crystal & case & theory & remark & result \\
\hline
amorphous indium gallium zinc oxide with an atomic ratio of In:Ga:Zn = 3:1:1 & Zn atom (bonded to 4 O; 3.06 Å from the defect) at an O vacancy with one H 3.6 Å away (charge -1; as H on metal; the missing O was bonded to 3 In; the metals nearest to the vacant site are Ga at 1.7 Å, In at 1.7 Å, In at 2.3 Å, In at 3.1 Å and In at 3.1 Å) & r2SCAN & such values missed their lab check; a learned potential made the glass; it may ionize in a larger cell; metals trap two of the electrons, and in HSE06 such forms are almost never as stable as charge +1 & quadrupole coupling C_Q of ⁶⁷Zn 17.1 MHz; field-gradient asymmetry η 0.55 \\
a-In-Zn-O (cation ratio In:Zn = 2:1) & Zn atom (bonded to 3 O; to 4 O without the defect; 2.14 Å from the defect) at an O vacancy (charge +2; the missing O was bonded to 3 In and 1 Zn; nearest metals Zn at 2.1 Å, In at 2.4 Å, In at 2.5 Å, In at 3.0 Å and Zn at 3.7 Å) & HSE06 on r2SCAN geometries & such values missed their lab check; a learned potential made the glass; includes a lasting rearrangement of the glass & quadrupole coupling C_Q of ⁶⁷Zn 49.2 MHz \\
a-Ga-Zn-O (cation ratio Ga:Zn = 1:1) & Zn atom (bonded to 3 O; to 4 O without the defect; 2.33 Å from the defect) at an O vacancy holding one H (charge -1; as H on metal; the missing O was bonded to 1 Ga and 2 Zn; nearest metals Ga at 1.7 Å, Zn at 2.0 Å, Zn at 2.3 Å, Zn at 2.8 Å and Ga at 3.6 Å) & LAK on r2SCAN geometries & such values missed their lab check; a learned potential made the glass; it may ionize in a larger cell; metals trap two of the electrons & quadrupole coupling C_Q of ⁶⁷Zn 45.6 MHz \\
amorphous indium gallium zinc oxide with an atomic ratio of In:Ga:Zn = 2:1:3 & Zn atom (bonded to 4 O; 2.58 Å from the defect) at an O vacancy (charge +2; the missing O was bonded to 2 In and 2 Zn; nearest metals Zn at 1.8 Å, In at 2.6 Å, Zn at 2.6 Å, In at 2.7 Å and In at 3.4 Å) & LAK on r2SCAN geometries & such values missed their lab check; a learned potential made the glass; includes a lasting rearrangement of the glass & quadrupole coupling C_Q of ⁶⁷Zn 18.9 MHz \\
amorphous In-Ga-Zn oxide (In:Ga:Zn = 1:4:1) & Zn atom (bonded to 4 O; 2.86 Å from the defect) at interstitial H (charge -1; as H on metal; nearest metals Ga at 1.6 Å, Zn at 2.4 Å, Ga at 2.8 Å, Zn at 2.9 Å and Ga at 3.0 Å) & LAK on r2SCAN geometries & such values missed their lab check; a learned potential made the glass; usually not the lowest form at this charge & quadrupole coupling C_Q of ⁶⁷Zn 20.6 MHz \\
amorphous In-Ga-Zn oxide (In:Ga:Zn = 3:2:1) & Zn atom (bonded to 5 O; 2.74 Å from the defect) at an O vacancy (charge +2; the missing O was bonded to 1 In, 1 Ga and 1 Zn; nearest metals In at 2.2 Å, Ga at 2.5 Å, Zn at 2.7 Å, Zn at 2.7 Å and In at 3.5 Å) & HSE06 on r2SCAN geometries & such values missed their lab check; a learned potential made the glass & quadrupole coupling C_Q of ⁶⁷Zn 25.8 MHz \\
amorphous Ga-Zn oxide (Ga:Zn = 1:2) & Zn atom (bonded to 4 O; 2.52 Å from the defect) at an O vacancy holding two H (charge +2; as one H on metal and a hydroxyl; the missing O was bonded to 1 Ga and 3 Zn; nearest metals Ga at 1.7 Å, Zn at 2.3 Å, Zn at 2.8 Å, Zn at 3.0 Å and Zn at 3.4 Å) & LAK on r2SCAN geometries & such values missed their lab check; a learned potential made the glass & quadrupole coupling C_Q of ⁶⁷Zn -19.4 MHz \\
a-Ga-Zn-O (cation ratio Ga:Zn = 1:5) & Zn atom (bonded to 4 O; 2.63 Å from the defect) at interstitial H (charge -1; as a hydroxyl; nearest metals Ga at 2.2 Å, Ga at 2.5 Å, Zn at 2.6 Å, Zn at 2.6 Å and Zn at 2.9 Å) & HSE06 on r2SCAN geometries & such values missed their lab check; a learned potential made the glass; it may ionize in a larger cell; metals trap two of the electrons, and in HSE06 such forms are almost never as stable as charge +1 & quadrupole coupling C_Q of ⁶⁷Zn 7.3 MHz \\
a-In-Zn-O (cation ratio In:Zn = 5:1) & Zn atom (bonded to 4 O at 1.85 to 2.00 Å), pristine, quenched model 4 & r2SCAN & such values missed their lab check; a learned potential made the glass & quadrupole coupling C_Q of ⁶⁷Zn 24.3 MHz; field-gradient asymmetry η 0.77 \\
amorphous indium gallium zinc oxide with an atomic ratio of In:Ga:Zn = 2:3:1 & Zn atom (bonded to 4 O; 3.00 Å from the defect) at interstitial H (charge -1; as H on metal; nearest metals Ga at 1.6 Å, In at 2.0 Å, Zn at 3.0 Å, Ga at 3.1 Å and In at 3.5 Å) & LAK on r2SCAN geometries & such values missed their lab check; a learned potential made the glass; usually not the lowest form at this charge; includes a lasting rearrangement of the glass & quadrupole coupling C_Q of ⁶⁷Zn 28.7 MHz \\
amorphous indium gallium zinc oxide with an atomic ratio of In:Ga:Zn = 5:1:6 & Zn atom (neighbours O at 1.90, 1.94 and 1.99 Å; H at 1.81 Å; nearest metal Zn at 2.88 Å; 1.74 Å from the defect) at an O vacancy holding one H (charge +1; as H on metal; the missing O was bonded to 2 In and 2 Zn; nearest metals Zn at 1.7 Å, In at 2.0 Å, In at 2.6 Å, Zn at 2.8 Å and Zn at 3.0 Å) & LAK on r2SCAN geometries & such values missed their lab check; a learned potential made the glass & quadrupole coupling C_Q of ⁶⁷Zn 25.8 MHz; field-gradient asymmetry η 0.22 \\
a-Ga-Zn-O (cation ratio Ga:Zn = 5:1) & Zn atom (bonded to 4 O and 1 H; to 4 O without the defect; 1.85 Å from the defect) at interstitial H (charge -1; as H on metal; nearest metals Ga at 1.6 Å, Zn at 1.9 Å, Ga at 3.0 Å, Ga at 3.2 Å and Ga at 3.2 Å) & r2SCAN & such values missed their lab check; a learned potential made the glass; usually not the lowest form at this charge & quadrupole coupling C_Q of ⁶⁷Zn -13.4 MHz; field-gradient asymmetry η 0.71 \\